Simulation summary

| compound | space group | case | functional | result |
|---|---|---|---|---|
| gamma-InSe | No. 160 | point defect Nᵢ | HSE | nearest-neighbour N–Se distance, charge state +1 1.88 Å; nearest-neighbour N–In distance, charge state 0 2.09 Å; nearest-neighbour N–In distance, charge state -1 2.08 Å |
| sphalerite ZnSe | - | point defect Nᵢ | HSE | nearest-neighbour N–Se distance, charge state +1 1.72 Å; nearest-neighbour N–Se distance, charge state 0 1.83 Å; nearest-neighbour N–Zn distance, charge state -1 1.87 Å |
| cadmoselite (CdSe) | - | point defect Nᵢ | HSE | nearest-neighbour N–Se distance, charge state +1 1.74 Å; nearest-neighbour N–Se distance, charge state 0 1.82 Å; nearest-neighbour N–Se distance, charge state -1 1.90 Å |